| crystal | system | functional | remark | shortest In-C bond distance [angstrom] | maximum bond distance r$_{max}$(In–C) [angstrom] | d(In–O_surf) [angstrom] | height above the topmost non-hydrogen atom of the adsorbate-free surface [angstrom] |
|---|---|---|---|---|---|---|---|
| bare (110) surface of rutile TiO$_2$ | In atom (in C2H6In; bonded to 2 C, and to 2 O of the surface) of the adsorbed product of the step InMe3 → InMe2* + Me*, adsorbed at an areal density of 0.87/nm² | r2SCAN+rVV10 | the product may have lower forms | 2.14 | 2.15 | 2.24 | 1.7 |